Calculations on the reaction MoF₅(g) + 5/2 CH₃CH₂OH(g) → Mo(s) + 5/2 CH₃CHO(g) + 5 HF(g) with ωB97M-V with measured sublimation enthalpies (remark: this method missed its lab check) yield a ΔH_rxn(298 K) of 1.26 eV.